Computed values

Ti in place of one Ni atom 5.2 Å below the ferromagnetic Ni(100) surface by r²SCAN+rVV10 on rescaled rev-vdW-DF2 geometries (remark: the same calculation in rev-vdW-DF2 missed its lab check on pure metals) → substitution energy of Ti for Ni relative to solid Ti and ferromagnetic bulk Ni -1.26 eV
substitutional Pt at a top-layer Al site of the Al-terminated RuAl(100) surface by RPBE on rescaled rev-vdW-DF2 geometries (remark: the same calculation in rev-vdW-DF2 missed its lab check on pure metals) → substitution energy of Pt for Al relative to bulk Pt and bulk Al 1.05 eV, energy of segregation from the corresponding site 5.8 Å deep to this site (negative if favorable) -0.73 eV
B_Si in ZrSi2(021) (Si termination, depth 5.6 Å), axes c < a < b by BEEF-vdW on rescaled rev-vdW-DF2 geometries (remark: the same calculation in rev-vdW-DF2 missed its lab check on pure metals) → reaction energy of B-for-Si substitution by BH3 gas, with 3/2 H2(g) and solid Si as by-products -0.33 eV
substitutional Hf at a top-layer Al site of the Al-terminated Al3Ta(110) surface by RPBE on rescaled rev-vdW-DF2 geometries (remark: the same calculation in rev-vdW-DF2 missed its lab check on pure metals) → substitution energy of Hf for Al relative to bulk Hf and bulk Al 1.23 eV, energy of segregation from the corresponding site 5.3 Å deep to this site (negative if favorable) 0.02 eV
B in place of one Si atom in the top plane of the Si-terminated hexagonal MoSi2(10-11) surface, B relaxes off the site by r²SCAN+rVV10 on rescaled rev-vdW-DF2 geometries (remark: the same calculation in rev-vdW-DF2 missed its lab check on pure metals; metastable, as a structure with a displaced host atom lies lower) → reaction energy of B-for-Si substitution by BH3 gas, with 3/2 H2(g) and solid Si as by-products 0.09 eV, energy of segregation from the corresponding site 4.5 Å deep to this site (negative if favorable) -0.41 eV
Sc-terminated ScSi(010) with one Si atom 5.4 Å below the surface replaced by As, axes c < a < b by r²SCAN+rVV10 on rescaled rev-vdW-DF2 geometries (remark: the same calculation in rev-vdW-DF2 missed its lab check on pure metals) → reaction energy of As-for-Si substitution by AsH3 gas, with 3/2 H2(g) and solid Si as by-products -1.04 eV
Ga-doped Mo(110) (one substitutional dopant, site 4.4 Å below the surface) by RPBE on rescaled rev-vdW-DF2 geometries (remark: the same calculation in rev-vdW-DF2 missed its lab check on pure metals) → reaction energy of Ga-for-Mo substitution by GaH3 gas, with 3/2 H2(g) and solid Mo as by-products -1.21 eV
O in place of one Rh atom 4.0 Å below the Rh(110) surface, O relaxes off the site by r²SCAN+rVV10 on rescaled rev-vdW-DF2 geometries (remark: the same calculation in rev-vdW-DF2 missed its lab check on pure metals) → ΔE for host + H2O(g) → host with O replacing one Rh + H2(g) + Rh(s) 3.53 eV, energy of segregation from the corresponding site 5.2 Å deep to this site (negative if favorable) 0.03 eV